Calculated properties

| Formula | Symmetry | Theory | Shear strain corresponding to the ideal shear strength [%] | Ideal shear strength on the (001) plane along the a axis [GPa] |
|---|---|---|---|---|
| tetragonal B2 Ta3 | P4/mbm, #127 | DFT (r2SCAN) | 25 | 39.2 |
| tetragonal La4 N5 Ta1 | I4, #79 | DFT (r2SCAN) | 24 | 11.25 |
| tetragonal B4 Be1 Cr5 | P4/m, #83 | DFT (r2SCAN) | 25 | 47.0 |
| tetragonal Fe1 Si3 Y1 | I4mm, #107 | DFT (r2SCAN) | 30 | 12.69 |
| hexagonal Mg1 N3 Ta2 | P63/mcm, #193 | DFT (r2SCAN) | 18 | 28.18 |
| tetragonal Co1 Si3 Th1 | I4mm, #107 | DFT (r2SCAN) | 28 | 13.25 |